Calculated properties

At the DFT-r2SCAN level, monoclinic ZnCu3Ni6 [Cm, #8] shows a theoretical energy gap of 0.0 eV.
At the DFT-r2SCAN level, cubic rubidium hexafluorosilicate [Fm-3m, #225] shows a theoretical energy gap of 8.3 eV.
At the DFT-HSE06 level, monoclinic GaCa2GeN [P21/m, #11] shows a theoretical energy gap of 0.4 eV.
According to DFT-HSE06, triclinic CeAgNa2Cl8 [P-1, #2] has a theoretical energy gap of 1.6 eV.
According to DFT-HSE06, HoGaO3 [Pnma] (remark: 4f levels left out) has a theoretical energy gap of 5.8 eV.
At the DFT-HSE06 level, monoclinic TiMgTlBr6 [Cc, #9] shows a theoretical energy gap of 2.5 eV.
At the DFT-HSE06 level, triclinic SnSc2FeO6 [P1, #1] shows a theoretical energy gap of 2.7 eV.
At the DFT-r2SCAN level, orthorhombic Pd2GeAs [Pmc21, #26] shows a theoretical energy gap of 0.0 eV.
According to DFT-HSE06, monoclinic AuK4BrCl2 [P2/m, #10] has a theoretical energy gap of 3.7 eV.
At the DFT-HSE06 level, Cs3ZnBr5 [I4/mcm] shows a theoretical energy gap of 5.1 eV.
At the DFT-r2SCAN level, triclinic VNa6F12 [P-1, #2] shows a theoretical energy gap of 1.0 eV.
At the DFT-HSE06 level, rhombohedral BiSrBa3O6 [R-3, #148] shows a theoretical energy gap of 1.4 eV.
According to DFT-HSE06, monoclinic NiZnAs2O7 [P21/c, #14] has a theoretical energy gap of 4.2 eV.
According to r2SCAN+rVV10, triclinic C12H10Br4Hg2N4 [P-1, #2] has a theoretical energy gap of 1.9 eV.
At the DFT-HSE06 level, tetragonal PtPdRhSb [P4/nmm, #129] shows a theoretical energy gap of 0.0 eV.
According to DFT-HSE06, monoclinic C4H8N2O3 [P21/c, #14] has a theoretical energy gap of 6.0 eV.
According to DFT-HSE06, orthorhombic Sn3Mg5Sr [Cmcm, #63] has a theoretical energy gap of 0.0 eV.
At the DFT-r2SCAN level, tetragonal PtPd12Mn3 [P4/mmm, #123] shows a theoretical energy gap of 0.0 eV.
According to r2SCAN+U, NiCr3(PO4)4 [Pm] has a theoretical energy gap of 0.3 eV.
At the DFT-HSE06 level, orthorhombic VBa3O6 [Cmc21, #36] shows a theoretical energy gap of 1.1 eV.
According to DFT-HSE06, Ca2Pt3O8 [R-3m] has a theoretical energy gap of 2.9 eV.
According to DFT-HSE06, trigonal Cr2MnO8 [P-3, #147] has a theoretical energy gap of 2.8 eV.
At the DFT-HSE06 level, Tl2SrTa2O7 [C2/m] shows a theoretical energy gap of 2.8 eV.
At the r2SCAN+U level, monoclinic PuPbK2Cl8 [P2/m, #10] shows a theoretical energy gap of 0.6 eV.
At the DFT-HSE06 level, orthorhombic SnSb2Te4 [Cmcm, #63] shows a theoretical energy gap of 0.2 eV.
According to DFT-HSE06, monoclinic IrGaCl6 [C2, #5] has a theoretical energy gap of 3.8 eV.
According to DFT-HSE06, Mg6MnS8 [Fm-3m] has a theoretical energy gap of 1.3 eV.
At the GW (G0W0 from r2SCAN) level, HgGeSe [Pmn21] shows a theoretical energy gap of 0.8 eV.
According to DFT-HSE06, triclinic NiCsP [P-1, #2] has a theoretical energy gap of 0.0 eV.
According to DFT-r2SCAN, Ca3AgGe3 [Cmcm] has a theoretical energy gap of 0.0 eV.
At the DFT-r2SCAN level, orthorhombic Pt4Ca3Si4 [Immm, #71] shows a theoretical energy gap of 0.0 eV.
At the DFT-HSE06 level, orthorhombic C8H18BrLiN2O4 [Fdd2, #43] shows a theoretical energy gap of 5.9 eV.